DFT results

Within r2SCAN+D3(BJ)-ATM, the neutral Al(P) defect (site 2 of 4) in orthorhombic Ga5AlP6 (Pmm2) (24-atom supercell, elemental reference states) (remark: doubtful) is found to have a formation energy of 3.35 eV. A neutral Se vacancy in Y6Te3Se2 (C2/m) (33-atom cell) was studied in DFT-PBEsol, where its density of states within about 0.4 eV of the Fermi level equals 0.664 states/eV per atom. orthorhombic CdHg2STe2 (Imm2) was studied in PET-OMat-S (machine-learned potential), where its bulk modulus equals 37 GPa. A two-dimensional structure of HfS3 was studied in DFT-r2SCAN, where its mean distance to the nearest neighbour equals 2.324 Å, its height between the outermost atoms equals 5.852 Å, its lattice constant a equals 3.598 Å, its lattice constant b equals 5.134 Å and its mean distance from Hf to its 8 nearest neighbours equals 2.620 Å. Within BLYP, the monoclinic V5Ru2(100) surface (C2/m) (film thickness 9.3 Å) is found to have a density of states within about 0.2 eV of the Fermi level of 1.093 states/eV per atom. W substituting for Zn in chalcopyrite ZnSnAs2 (I-42d) (25% W) was studied in mBJ, where its theoretical gap between filled and empty levels equals 0.000 eV. Within DFT-PBEsol, the tetragonal Nb2Si(101) surface (I4/mcm) (film thickness 7.8 Å) is found to have a density of states within about 0.2 eV of the Fermi level of 0.895 states/eV per atom. A neutral Pt vacancy in Fr2PtH4 (I4/mmm) (28-atom cell, from the pure elements) was studied in DFT-r2SCAN, where its formation energy equals 5.13 eV. A neutral Cd vacancy (site 2 of 4) in Cd4Zn2S5Te (Cm) (24-atom cell) was studied in r2SCAN+D3(BJ)-ATM (remark: doubtful: the moment doesn't fit the electron count, so bands are partly filled on this k-mesh), where its net spin moment of the cell equals 1.049 μB and its largest spin moment on one atom equals 0.192 μB. Within HSE06+D3(BJ), a two-dimensional structure of monoclinic HfPtS4 (C2/m) (1-layer slab) is found to have an electron affinity of 4.54 eV. Ir substituting for Cu in 2H-YCuO2 (P63/mmc) (25% Ir) was studied in mBEEF (remark: doubtful: the moment doesn't fit the electron count, so bands are partly filled on this k-mesh), where its net spin moment of the cell equals 1.156 μB and its largest spin moment on one atom equals 1.018 μB. Within SOGGA, the Pb(Sb) defect in cubic TiMn2Sb (Fm-3m) (1-in-8 replacement) is found to have a density of states within about 0.4 eV of the Fermi level of 0.812 states/eV per atom, a spin polarisation near the Fermi level of -55.30 %, a net spin moment of the cell of 8.554 μB and a largest spin moment on one atom of 0.734 μB. Within DFT-HSE06, a (100)-oriented slab of Sc4TiAs5 (roughly 8 Å in thickness, a {310} face of the cubic parent, outermost scandium substituted with magnesium) is found to have a work function of 4.83 eV. Within DFT-HSE06, the tetragonal Cd2HgS2Te(100) surface (I-4m2) (film thickness 4.3 Å) is found to have a theoretical smallest direct gap of 1.982 eV. the rhombohedral La2SbSe(11-20) surface (R-3m) (film thickness 11.1 Å) was studied in r2SCAN+SOC (remark: doubtful: it includes the strain energy of another functional's geometry), where its surface energy equals 0.96 J/m2. The Sc(Mo) defect in WC-type MoN (25% Sc-doped) was studied in PBEsol+DMFT, where its largest lasting moment of a d shell in the paramagnet equals 0.098 μB and its largest instantaneous moment of a d shell equals 1.665 μB.